Simulation summary

Task: estimate the SG4 result for As2 B3 In2 Sb3 in R3m.
Answer: density of states within about 0.2 eV of the Fermi energy 0.202 states/eV per atom